Computed values

| formula | symmetry | functional | mean atomic volume [Å^3/atom] |
|---|---|---|---|
| monoclinic SbAsAg2Se4 | No. 10 | r²SCAN+D3(BJ) | 22.2 |